First-principles data

* alpha-quartz GeO2 (P3121), Mg on Ge's site, charge +2, spin 2, about C1 symmetry, nucleus: Ge with 4 O at 1.72 to 1.82 Å, 3.42 Å from the atom with the most spin: PBEsol on HSE06 geometries (remark: a lower, rearranged state exists; the ground state is unsure; another electronic state than HSE06's) ⁷³Ge quadrupolar coupling constant -31.3 MHz, Voronoi spin population of the atom -0.010 electrons